Calculated properties

Within DFT (r2SCAN), dilute-limit K incorporation in niobium nitride Nb4N5 in No. 87 is found to have an E_sol(K_Nb) of 2.94 eV, a solution energy of K on the Nb site at saturation of 4.07 eV, a misfit volume of substitutional potassium on the niobium sublattice of 10.3 Å^3 and a binding energy between a vacancy and substitutional potassium on the niobium site of 0.33 eV.